At the r2SCAN ΔSCF on r2SCAN+rVV10 geometries level, a surface O atom (bonded to H and 2 Al, and to Sn of the adsorbate; donating 2 H bonds to O; level with the adsorbate-free surface's top heavy atom) beside intact adsorbed SnF4 on hydroxylated α-Al2O3(0001) surface with 15.3 bridging OH groups per nm² (0.73 nm⁻² coverage) (remark: its lab check passed, but had no case like this; at best metastable, as a reacted form is lower; a bond of the surface opens) shows an O 1s binding energy (referenced to the vacuum level of the adsorbate-free surface, calibrated to one measured line) of 536.17 eV, an O 1s binding energy shift relative to the substrate peak of 1.93 eV, an initial-state O 1s chemical shift referenced to the substrate signal of 1.51 eV and an O 1s core-level shift from the substrate line (final-state part only) of 0.42 eV.
According to rev-vdW-DF2, the Langmuir–Hinshelwood step cyclo[C(CHCH3)CHCHCHCHCH](a) + O(a) → cyclo[C(CHCH2)CHCHCHCHCH](a) + OH(a) over Mo(110) (remark: this method missed its lab check) has a reaction barrier referenced to the separately adsorbed reactants of 1.13 eV.
According to transition-state theory on rev-vdW-DF2//r2SCAN+rVV10, the reaction [C2H5O]* + Hf(NEtMe)4 → NEtMe* + [C2H5O]Hf(NEtMe)3 (Hf(NEtMe)4 = tetrakis(ethylmethylamido)hafnium) at a full inhibitor layer of ethanol (bound by EtOH → C2H5O* + ½ H2; 4.7 per nm²), less one molecule per cell, on clean Cu(111) (lateral cell area 1.48 nm², under 10 Pa of gas) (remark: not checked against measurements; with estimated vibrations) has a base-10 logarithm of the unimolecular rate constant from the adsorbed state in s⁻¹ at 250 °C of 1.1.
According to r²SCAN, a Zn atom (bonded to 4 O; 2.56 Å from the defect) at an O vacancy holding one H (charge +1; as H on metal; the missing O was bonded to 2 Ga and 1 Zn; nearest metals Zn at 2.0 Å, Ga at 2.5 Å, Ga at 3.3 Å, In at 3.6 Å and In at 3.7 Å) in underdense amorphous InGaZnO4 of density 4.75 g/cm³ (remark: not checked against measurements; a learned potential made the glass; includes a lasting rearrangement of the glass; without the cell's charged background, about 0.2 eV higher per unit of positive charge; with the core hole its sign may differ) has an initial-state Zn 1s core-level binding energy shift relative to the Zn average in the defect-free film of 0.17 eV and a Zn 1s binding energy shift in the initial-state approximation, relative to the same atom without the defect of -0.25 eV.
According to binary-encounter-Bethe (BEB) theory on Hartree-Fock orbitals with an ωB97M-V threshold, gaseous Fe(CO)3(NCMe) (name: (acetonitrile)tricarbonyliron) (remark: not checked against measurements; Hartree-Fock's electronic state may differ from DFT's) has a maximum total electron-impact ionization cross section of 16.7 Å² and an electron kinetic energy at the ionisation cross-section peak (E_peak) of 96 eV.
According to RPBE//r2SCAN+rVV10, the reaction O-TaCl4* + BH3 → O-TaHCl3* + BH2Cl (ligand swap with a co-reactant; following O-H* + TaCl5 → O-TaCl4* + HCl; the grafted Ta is bonded to one O and one OH of the surface) on α-cristobalite SiO2(101) with single silanols (one OH per surface Si) at 4.9 per nm² (surface supercell of 1.63 nm²) (remark: not checked against measurements; the saddle may be that of another motion) has an Ea (relative to the adsorbed state) of 0.77 eV, an apparent activation energy (TS relative to the separated reactants) of 0.31 eV, a reverse barrier from the adsorbed products of 0.34 eV and an overall energy barrier including desorption (largest rise from any state to a later one) of 0.77 eV.
At the PBEsol ΔSCF on r2SCAN+rVV10 geometries level, a C atom (bonded to 3 H and C; one of 3 alike) of intact adsorbed AlEt3 on Ru(0001) surface with a 1/4 ML p(2×2) oxygen adlayer in hcp hollow sites (0.99 nm⁻² coverage) (remark: not checked against measurements) shows a core-level C 1s binding-energy shift (relative to C bonded to 3 H and C in gaseous AlEt3, after adding the adsorbate-free surface's work function) of -1.23 eV.
According to transition-state theory on r2SCAN+rVV10, the reaction SnCl4 → SnCl3* + Cl* (opening one of the surface's Si-Si bonds) on Si(100)-(2×1), with one Cl on each dimer atom (1.18 nm² cell, gas at 10 Pa) (remark: this method missed its lab check on sticking probabilities; a lower path may exist; its electronic state is in doubt) has a kB T² d ln k/dT for the reaction from the adsorbed state at 250 °C of 2.32 eV, a log10 of the first-order pre-exponential factor for reaction of the adsorbed species in s⁻¹ at 250 °C of 12.7, a base-10 logarithm of the unimolecular rate constant from the adsorbed state in s⁻¹ at 250 °C of -9.6, a base-10 logarithm of the reverse rate coefficient in s⁻¹ at 250 °C of 6.4 and a log10(r_fwd / s⁻¹) per site at 250 °C, reverse reaction neglected of -19.4.
According to r2SCAN with HSE06 band edges, C substituting for Mg (C_Mg) in MgO (under the most favourable growth conditions for the dopant, Δμ_C = 0 eV and Δμ_Mg = -3.4 eV relative to the elemental phases) (remark: an unsure finite-size correction; not checked against measurements) has a ΔEf(q = -3) with the Fermi energy at the VBM of 22.70 eV and a ΔEf(q = -4) with the Fermi energy at the VBM of 29.66 eV.
According to harmonic transition-state theory on RPBE//rev-vdW-DF2, the dissociation of adsorbed POF3 into adsorbed PF2O and F on Ir(111) has a lg(k_rev/s⁻¹) at 300 °C, site-normalised, unit coverages of 2.5 and a log10 of the fraction of gas-phase collisions with the surface that lead to reaction at 300 °C of -12.9.
According to rev-vdW-DF2, cyclo[CH2CH2CH2CH2CH2CH2] adsorbed on Co(0001) has a C–C bond length in the adsorbate of 1.53 angstrom.
According to r2SCAN+rVV10, a substrate-free film of 10 cation planes cut parallel to (110) from a halite-type ZnO crystal (Fm-3m) (zero adsorbate coverage) (remark: not checked against measurements; the k-mesh can miss a band edge) has a mean IE of the two faces of 5.30 eV, a mean electron affinity of the two faces of 4.73 eV and a calculated band gap Eg (counting any surface states) of 0.6 eV.